Q: What does hybrid DFT (HSE06) give for K1 Mo3 Te3 [P63/m]?
A: The elastic stiffness c44 is 14.16 GPa, the VRH Poisson's ratio is 0.251, the speed of sound (longitudinal, polycrystalline) is 2.865 km s⁻¹, the polycrystalline shear wave velocity is 1.652 km s⁻¹ and the θD^el is 181.2 K.

Task: estimate the PET-MAD-S 1.6 (machine-learned potential) result for Ag1 Cu6 [R-3].
Answer: elastic stiffness c44 35.67 GPa, VRH Poisson's ratio 0.349, speed of sound (longitudinal, polycrystalline) 4.412 km s⁻¹, polycrystalline shear wave velocity 2.124 km s⁻¹ and θD^el 307.5 K

Task: estimate the MACE-MPA-0 (machine-learned potential) result for Co8 W1 [I4/mmm].
Answer: elastic stiffness c44 153.5 GPa, maximum phonon frequency at Γ (simulation cell) 241.9 cm⁻¹, VRH Poisson's ratio 0.276, speed of sound (longitudinal, polycrystalline) 5.889 km s⁻¹, polycrystalline shear wave velocity 3.276 km s⁻¹ and θD^el 485.0 K

Task: estimate the EAM (force field) result for Co1 Fe7 [P-6m2].
Answer: elastic stiffness c44 32.01 GPa, VRH Poisson's ratio 0.388, speed of sound (longitudinal, polycrystalline) 4.364 km s⁻¹, polycrystalline shear wave velocity 1.869 km s⁻¹ and θD^el 276.7 K

Task: estimate the PET-MAD-S 1.6 (machine-learned potential) result for Ti3NbC2N2 [R3m].
Answer: elastic stiffness c44 180.3 GPa, VRH Poisson's ratio 0.244, speed of sound (longitudinal, polycrystalline) 8.823 km s⁻¹, polycrystalline shear wave velocity 5.132 km s⁻¹ and θD^el 781.8 K

Task: estimate the MACE-MPA-0 (machine-learned potential) result for Au4InSnSb2 [I4/mmm].
Answer: elastic stiffness c44 2.75 GPa and VRH Poisson's ratio 0.412

Task: estimate the MACE-MPA-0 (machine-learned potential) result for W2RuIr4Cu [P3m1].
Answer: elastic stiffness c44 97.60 GPa, VRH Poisson's ratio 0.320, speed of sound (longitudinal, polycrystalline) 5.042 km s⁻¹, polycrystalline shear wave velocity 2.596 km s⁻¹ and θD^el 355.0 K

Q: What does PET-OMat-S (machine-learned potential) give for Y2SnC [P63/mmc]?
A: The elastic stiffness c44 is 39.96 GPa, the VRH Poisson's ratio is 0.234, the speed of sound (longitudinal, polycrystalline) is 4.893 km s⁻¹, the polycrystalline shear wave velocity is 2.881 km s⁻¹ and the θD^el is 336.3 K.